Computed values

compound	system	functional	remark	result
surface-hydroxylated anatase TiO2(001) (4.7 OH_t/nm²)	surface Ti atom (bonded to 5 O, and to F of the adsorbate; 1.6 Å below the adsorbate-free surface's top heavy atom; one of 3 alike) beside intact adsorbed HfF4, surface concentration Γ = 0.78 nm⁻²	HSE06 ΔSCF on r2SCAN+rVV10 geometries	its lab check passed, but had no case like this; the real surface's full reconstruction is left out; its calibration, in a metal, may not carry over; less sure for a transition metal in a compound	Ti 2p3/2 core-level binding energy (CLBE, from the surface's pre-adsorption vacuum level, aligned to one measured peak) 463.86 eV
bare TiN (100) substrate	surface Ti atom (bonded to 5 N, and to Cl of the adsorbate; 0.1 Å below the adsorbate-free surface's top heavy atom; one of 2 alike) beside intact adsorbed AlMeCl2, surface concentration Γ = 0.86 nm⁻²	r2SCAN ΔSCF on r2SCAN+rVV10 geometries	its lab check passed, but had no case like this; its calibration, in a metal, may not carry over	Ti 2p3/2 BE (vs. EF, one-point calibration to experiment) 454.80 eV
(101) face of alpha-cristobalite SiO2 carrying 4.9 hydroxyls per square nanometre as single silanols	Ti atom (in C12H21O5Ti; bonded to 2 O and 3 C, and to O of the surface) of the adsorbed product of the step O-Ti(C5Me5)(OMe)2* + O3 → O-Ti(OMe)2(C5Me5O3)* (earlier: Ti(C5Me5)(OMe)3 binds at O-H and loses OMe as MeOH), surface concentration Γ = 0.61 nm⁻²	HSE06 ΔSCF on r2SCAN+rVV10 geometries	its lab check passed, but had no case like this; its calibration, in a metal, may not carry over; the product may have lower forms; less sure for a transition metal in a compound	Ti 2p3/2 core-level binding energy (CLBE, from the surface's pre-adsorption vacuum level, aligned to one measured peak) 462.32 eV
sandwich of non-crystalline ZrO2 between TiN(001) slabs (oxygen content raised by 5.2 atoms per nm²)	Ti atom (bonded to 3 O at 1.90 to 2.24 Å and 4 N at 2.01 to 2.64 Å; bonded to the added O; 0.5 Å outside the electrode's outer plane) at O on N's site (in the electrode's outer plane) in a stack	LAK ΔSCF on r2SCAN geometries	atoms' shifts narrowly missed their lab check; one small model of the interface	Fermi-level-referenced Ti 2p3/2 binding energy (calibrated with one measured line) 456.25 eV; ΔBE of Ti 2p (reference: mean line inside the electrode, defect absent) 1.29 eV
clean W(110) surface	Ti atom (in Br2Ti; bonded to 2 Br, and to 4 W of the surface) of reacted TiBr4 (split into Br2Ti (on W) and 2 × Br (on W)), surface concentration Γ = 0.88 nm⁻²	PBEsol ΔSCF on r2SCAN+rVV10 geometries	its lab check passed, but had no case like this; its calibration, in a metal, may not carry over; other products may be lower; less sure for a transition metal in a compound	Ti 2p3/2 BE (vs. EF, one-point calibration to experiment) 454.15 eV
Mo(110) slab with a p(2×1) array of O adatoms in threefold-coordinated hollows (½ monolayer)	Ti atom (in C9H21O3Ti; bonded to 3 O, and to 2 O of the surface) of reacted Ti(OiPr)4 (split into C9H21O3Ti (on Mo and O) and C3H7O (on Mo)), surface concentration Γ = 0.55 nm⁻²	PBEsol ΔSCF on r2SCAN+rVV10 geometries	its lab check passed, but had no case like this; its calibration, in a metal, may not carry over; other products may be lower; less sure for a transition metal in a compound	Ti 2p3/2 BE (vs. EF, one-point calibration to experiment) 456.01 eV
Ir(111)-(2×2) with 0.25 ML of O in fcc sites	Ti atom (bonded to 4 I, and to O and 2 Ir of the surface) of intact adsorbed TiI4, surface concentration Γ = 0.98 nm⁻²	r2SCAN ΔSCF on r2SCAN+rVV10 geometries	its lab check passed, but had no case like this; its calibration, in a metal, may not carry over; at best metastable, as a reacted form is lower; a bond of the surface opens; less sure for a transition metal in a compound	Ti 2p3/2 BE (vs. EF, one-point calibration to experiment) 454.79 eV
TiN(111)/orthorhombic Hf0.5Zr0.5O2/TiN(111) stack with 5.6 additional O atoms per nm²	Ti atom (bonded to 4 N at 2.08 to 2.12 Å and 2 O at 2.17 to 2.41 Å; bonded to the added N; in the electrode's outer plane that the polarization points away from) at N on O's site (1.3 Å outside the electrode's outer plane that the polarization points away from) in a stack	PBEsol ΔSCF on r2SCAN geometries	atoms' shifts narrowly missed their lab check; one small model of the interface; the oxide has a head-to-head domain wall	Fermi-level-referenced Ti 2p3/2 binding energy (calibrated with one measured line) 455.49 eV; ΔBE of Ti 2p (reference: mean line inside the electrode, defect absent) -0.10 eV; initial-state contribution to the Ti 2p core-level shift relative to the mean line position inside the electrode without the defect 0.05 eV; final-state shift ΔE_final(Ti 2p) from the defect-free electrode-interior average -0.15 eV
bare (0001) β-Si3N4	Ti atom (bonded to 4 N, and to N of the surface) of intact adsorbed Ti(NMe2)4, surface concentration Γ = 0.67 nm⁻²	r2SCAN ΔSCF on r2SCAN+rVV10 geometries	its lab check passed, but had no case like this; the surface is metastable, as it has a lower form; its calibration, in a metal, may not carry over; at best metastable, as a reacted form is lower; less sure, as electrons probably drifted into a level that the hole pulls down; less sure for a transition metal in a compound	Ti 2p3/2 core-level binding energy (CLBE, from the surface's pre-adsorption vacuum level, aligned to one measured peak) 462.61 eV
clean Ta(110) surface	Ti atom (in Cl2Ti; bonded to 2 Cl, and to 3 Ta of the surface) of the adsorbed product of the step TiCl3* → TiCl2* + Cl* (earlier: TiCl4 dissociates at its bond to Cl), surface concentration Γ = 0.81 nm⁻²	r2SCAN ΔSCF on r2SCAN+rVV10 geometries	its lab check passed, but had no case like this; may be in another magnetic state; its calibration, in a metal, may not carry over; the product may have lower forms; may include a change of magnetic state; less sure for a transition metal in a compound	Ti 2p3/2 BE (vs. EF, one-point calibration to experiment) 452.91 eV
bare C54-phase TiSi2(001)	surface Ti atom (bonded to 8 Si, and to N of the adsorbate; 0.1 Å above the adsorbate-free surface's top heavy atom) beside reacted ZrCp(NMe2)3 (split into C9H17N2Zr (on Si and Ti) and C2H6N (on Ti)), surface concentration Γ = 0.64 nm⁻²	RPBE ΔSCF on r2SCAN+rVV10 geometries	its lab check passed, but had no case like this; the thin slab distorts; the surface is metastable, as it has a lower form; its calibration, in a metal, may not carry over; other products may be lower	Ti 2p3/2 BE (vs. EF, one-point calibration to experiment) 454.09 eV
clean Ti(0001) surface	surface Ti atom (bonded to 2 H and 11 Ti; 0.3 Å below the adsorbate-free surface's top heavy atom) beside reacted SiMe3(NHSiMe3) (split into C6H12NSi2 (on Ti) and 7 × H (on Ti)), surface concentration Γ = 0.84 nm⁻²	RPBE ΔSCF on r2SCAN+rVV10 geometries	its lab check passed, but had no case like this; other products may be lower	Ti 2p3/2 BE (vs. EF, one-point calibration to experiment) 453.36 eV; Ti 2p3/2 BE shift from the substrate signal -0.37 eV
clean Pt(111) surface	Ti atom (in Cl3Ti; bonded to 3 Cl, and to 3 Pt of the surface) of the adsorbed product of the step TiCl4 → TiCl3* + Cl*, surface concentration Γ = 0.94 nm⁻²	PBEsol ΔSCF on r2SCAN+rVV10 geometries	its lab check passed, but had no case like this; the program warned about the relaxation's electronic state; its calibration, in a metal, may not carry over; the product may have lower forms; less sure for a transition metal in a compound	Ti 2p3/2 BE (vs. EF, one-point calibration to experiment) 455.34 eV
uncovered, distorted (100) face of TaN in its cubic phase	Ti atom (bonded to 4 O, and to N of the surface) of intact adsorbed Ti(OiPr)4, surface concentration Γ = 0.65 nm⁻²	RPBE ΔSCF on r2SCAN+rVV10 geometries	its lab check passed, but had no case like this; the thin slab distorts; the surface is metastable, as it has a lower form; the slab is probably too thin, so it may be 0.4 eV off; its calibration, in a metal, may not carry over; less sure for a transition metal in a compound	Ti 2p3/2 BE (vs. EF, one-point calibration to experiment) 454.84 eV
TiN(001)/amorphous HfO2/TiN(001)	Ti atom (bonded to 1 H at 1.77 Å and 6 N at 2.11 to 2.17 Å; bonded to the added H; 2.1 Å into the electrode from the electrode's outer plane) at interstitial H (3.2 Å into the electrode from the electrode's outer plane) in a stack	PBEsol ΔSCF on r2SCAN geometries	atoms' shifts narrowly missed their lab check; one small model of the interface; the stack has a lower, rebuilt form	Fermi-level-referenced Ti 2p3/2 binding energy (calibrated with one measured line) 455.42 eV; ΔBE of Ti 2p (reference: mean line inside the electrode, defect absent) -0.19 eV; initial-state contribution to the Ti 2p core-level shift relative to the mean line position inside the electrode without the defect -0.17 eV; final-state shift ΔE_final(Ti 2p) from the defect-free electrode-interior average -0.02 eV
hydroxylated α-Al2O3(0001), with 15.3 bridging OH per nm²	Ti atom (bonded to 4 O, and to O of the surface) of intact adsorbed Ti(OMe)4, coverage 0.73 per nm²	HSE06 ΔSCF on r2SCAN+rVV10 geometries	its lab check passed, but had no case like this; its calibration, in a metal, may not carry over; less sure, as electrons probably drifted into a level that the hole pulls down; less sure for a transition metal in a compound	Ti 2p3/2 core-level binding energy (CLBE, from the surface's pre-adsorption vacuum level, aligned to one measured peak) 462.33 eV